Simulation summary

Within r2SCAN meta-GGA, Ba2CuO2Se in No. 12 is found to have a mass per unit volume of 4.71 g/cm^3, a decomposition energy ΔEd (compound minus competing phases) of 91 meV atom⁻¹ and a cohesive energy (E_coh) of 4.65 eV/atom.